r2SCAN ΔSCF run on am-InGaZnO₄, Ga atom (with a share of the trapped electrons; neighbours O at 1.85, 1.86 and 1.93 Å; nearest metal Zn at 2.55 Å; 3.03 Å from the defect) at interstitial H (charge -1; as a hydroxyl; nearest metals Zn at 2.5 Å, Zn at 2.5 Å, Ga at 2.7 Å, In at 2.9 Å and Ga at 3.0 Å) (remark: not checked against measurements; a learned potential made the glass; it may ionize in a larger cell; metals trap two of the electrons, and in HSE06 such forms are almost never as stable as charge +1; without the cell's charged background, about 0.2 eV higher per unit of positive charge) finished: Ga 2p core-level binding energy shift relative to the Ga average in the defect-free film = -1.03 eV